{"compound": "orthorhombic Rh2FeCr", "space_group": "Pmmm, orthorhombic", "method": "r²SCAN", "absorptive part ε2 of the interband dielectric function averaged from 800 to 2500 nm": 65}
{"compound": "tetragonal GaRhHfSc", "space_group": "P4mm, tetragonal", "method": "r²SCAN", "absorptive part ε2 of the interband dielectric function averaged from 800 to 2500 nm": 30}